SiHCl₃/Ge(100) adsorption system, bare p(2×2) substrate with buckled dimers, coverage 0.78 × 10¹⁴ cm⁻², molecular state by r2SCAN+rVV10 (remark: at best metastable, as a reacted form is lower in r2SCAN+rVV10) -> smallest interatomic distance between non-bonded adsorbate Cl and surface Ge atoms 2.93 Å, largest change in Si-Cl bond length on adsorption 0.036 Å, largest change in Si-H bond length on adsorption 0.001 Å